Calculated properties

DFT-PBEsol gives MgCdZn2Se2S2 [C2] an incompressibility of 62 GPa.
DFT-PBEsol gives Li$_2$BaCaBi$_2$ [No. 164] an incompressibility of 33 GPa.
DFT-PBEsol predicts that CaRhGa [P4/nmm] has an incompressibility of 57 GPa.
DFT-PBEsol predicts that Nb$_2$Ni [No. 140] has an incompressibility of 208 GPa.
MACE-MPA-0 (machine-learned potential) gives K$_2$CaTa$_2$O$_7$ [No. 139] an incompressibility of 100 GPa.
SevenNet-l3i5 (machine-learned potential) gives AgHfPd [P4/nmm] an incompressibility of 115 GPa.
DFT-PBEsol predicts that CaCrOS [No. 36] has an incompressibility of 76 GPa.
PET-MAD-S 1.6 (machine-learned potential) gives Y$_3$Sc$_2$GaN$_6$ [No. 123] an incompressibility of 163 GPa.